Simulation summary

Crystal & Space group & Functional & Bader charge of H [e] \\
\hline
LiIr2H6 & Fm-3m & r2SCAN & -0.23 \\